First-principles data

Formula	Space group	System	Method	Remark	Result
WRuCuAl	Pmmm, No. 47	pressurized to 5 GPa	PBE	-	DOS near EF (about ±0.2 eV) 0.474 states/eV per atom; average Fermi velocity 5.047 10⁵ m/s
SrSnF4	R-3m, No. 166	-	SevenNet-l3i5 (machine-learned potential)	-	Voigt–Reuss–Hill shear modulus 26.57 GPa; VRH-averaged elastic modulus E 70.50 GPa; elastic modulus C11 104.1 GPa; elastic modulus C12 50.61 GPa; elastic modulus C13 51.12 GPa; elastic modulus C33 95.78 GPa
calcite-type GaBO3	-	-1.5% [1-100] uniaxial strain, lateral dimensions fixed	LDA	-	average electron effective mass 0.65 mₑ
NaLiTa2O6	R3	-	mBJ	doubtful	average electron effective mass 1.12 mₑ